DFT results

When the surface obtained by adsorbing 14.4 HF per nm² on bare a-Al₂O₃ (lateral cell area of 1.11 nm²) is calculated with r2SCAN+rVV10 (remark: a rebuilt layer, which a real surface needn't reach; one patch of a glass that a learned potential made; the slab may be too thin), the ΔE_vac vs. the unmodified surface (referenced to the potential deep in the slab) is -0.07 eV.
We ran r2SCAN+rVV10 on initially bare Ge(100), with buckled dimers (p(2×2)), after adsorbing 7.8 F per nm² (1.28 nm² cell) (remark: a rebuilt layer, which a real surface needn't reach; this method missed its lab check on level shifts) and found that its ΔE_vac vs. the unmodified surface (referenced to the potential deep in the slab) is 1.93 eV.
When β-Si3N4(0001) with 6.0 OH and 6.0 NH per nm², after replacing 6.0 OH per nm² by Cl (1.50 nm² cell) is calculated with RPBE//r2SCAN+rVV10 (remark: the starting surface has a lower form), the ΔE_vac vs. the unmodified surface (referenced to the potential deep in the slab) is -0.08 eV.
When hydroxylated m-HfO₂(1̄11) (2.3 nm⁻² terminal OH, 2.3 nm⁻² bridging OH) with 0.8 nm⁻² adsorbed HCl (lateral cell area of 1.31 nm²) is calculated with HSE06//r2SCAN+rVV10, the ΔE_vac vs. the unmodified surface (referenced to the potential deep in the slab) is 0.26 eV.